Computed values

We ran GGA-PBEsol on trigonal F6SrZr [No. 149] and found that its polycrystalline shear modulus in the Voigt-Reuss-Hill approximation is 12.27 GPa, its E_VRH is 30.26 GPa, its C11 is 22.96 GPa, its C12 is 11.54 GPa and its C13 is 17.16 GPa. We ran GGA-PBEsol on orthorhombic La3SiZn2 [No. 65] and found that its ρ is 6.415 g/cm^3, its ⟨dNN⟩ is 3.127 Å, its unit cell dimension a is 5.208 Å, its b is 15.79 Å, its unit-cell parameter c is 3.623 Å and its average distance from the Si site to its 8 nearest neighbors is 3.137 Å. When cubic MoPdTiZr [No. 216] is calculated with GGA-PBEsol, the θD^el is 374.5 K. We ran GGA-PBEsol on rhombohedral AsCdPSn [No. 160] and found that its atomic volume is 26.7 Å3/atom.